Calculated properties

Calculations on the (10-10) facet of nickel monoaluminide (NiAl) (space group R-3m) (3.9 Å thick) with EAM (force field) yield a γ_surf of 1.85 J m-2.